Computed values

[r²SCAN] substitutional Mg on Si sites at the WSi2(110)/TiN(111) interface (tetragonal WSi2, Ti-terminated TiN), most stable site, one solute atom per 0.71 nm², matched at 4:9 surface cells, rotated by 0.2°, TiN strained by 1.2% and 0.4% (remark: an idealized interface, with no sites tried inside the TiN): shortest Mg-Si distance from the solute = 2.58 Å, shortest Mg-W distance from the solute = 2.68 Å, shortest Mg-Ti distance from the solute = 2.77 Å, shortest Mg-N distance from the solute = 3.51 Å, Bader charge of the Mg solute = 1.56 e, Hirshfeld magnetic moment of the Mg solute = 0.00 μB